First-principles data

Task: estimate the r2SCAN ΔSCF on r2SCAN+rVV10 geometries result for an N atom (in H7HfIN3Si; bonded to 2 H and Hf; accepting an H bond from N; one of 2 alike) of the adsorbed product of the step Hf-N-H* + SiH2I2 → Hf-N-SiH2I* + HI (earlier: HfCl4 binds at N-H and loses Cl as HCl, then NH3 replaces the grafted group's Cl with NH2, releasing HCl (three times)) on β-Si$_3$N$_4$ (0001) with surface densities of 6.0 nm⁻² for NH$_2$ and 6.0 nm⁻² for NH (coverage 0.67 per nm²) (remark: not checked against measurements; the product may have lower forms).
Answer: nitrogen 1s core-electron binding energy shift (ΔCEBE) from N bonded to 3 H in gaseous NH$_3$ -4.74 eV, initial-state contribution to the nitrogen 1s chemical shift from nitrogen with 3 bonded hydrogen neighbours in NH$_3$ vapour -2.02 eV and final-state contribution to the N 1s core-level shift relative to N bonded to 3 H in gas-phase NH$_3$ -2.72 eV

Task: estimate the HSE06 ΔSCF on r2SCAN+rVV10 geometries result for an N atom (in C9H23HfN2O; bonded to 2 C and Hf; one of 2 alike) of the adsorbed product of the step O-Hf(NEtMe)3* + iPrOH → O-Hf(NEtMe)2(OiPr)* + HNEtMe (earlier: Hf(NEtMe)4 binds at O-H and loses NEtMe as HNEtMe) on α-cristobalite SiO2(101) with 4.9 single silanols per nm² (coverage 0.61 per nm²) (remark: not checked against measurements; the product may have lower forms).
Answer: N 1s BE shift with respect to N attached to 2 C and one Hf in gas-phase tetrakis(ethylmethylamino)hafnium -0.13 eV